KAgPo (No. 129), start: r²SCAN | GW (G0W0@r²SCAN) | calculated E_g: 1.0 eV
NaCuHfS3 (No. 63) | an independent-particle absorption spectrum (r²SCAN+rVV10, shifted to HSE06's gap) | Δn(589 nm): 0.275 | n at 589 nm: 2.97 | calculated optical absorption edge minus bandgap: 0.09 eV
ScOs2Sb (Fm-3m) | r²SCAN+rVV10 | magnetic moment per atom: 0.0 Bohr magnetons per atom
CaBrCl (Pnma) | r²SCAN+rVV10 | volume per atom: 24 Å³ per atom
Na2Pb2O3 (No. 199) | DFT-r2SCAN | density: 6.97 g/cm^3 | E_coh: 3.69 eV per atom
Hf2B3Cl (No. 164) | DFT-r2SCAN | magnetic moment per atom: 0.0 Bohr magnetons per atom
AgOsO3 (Fd-3m), wavelength: 555, thickness: 200 | DFT-PBEsol | difference in %R between polarizations (λ = 555 nm): 0 points
Li2CaZn (Fm-3m) | DFT-r2SCAN | enthalpy of formation: 0.0 eV per atom
Ba2PbO3 (No. 2) | r²SCAN+rVV10 | enthalpy of formation: -2.3 eV per atom
CaOs3B2 (No. 191) | DFT-r2SCAN | volume per atom: 13 Å³ per atom
LiScF4 (No. 140) | DFT-r2SCAN | enthalpy of formation: -3.9 eV per atom
KNa(IO3)2 (No. 4) | DFT-r2SCAN | volume per atom: 17 Å³ per atom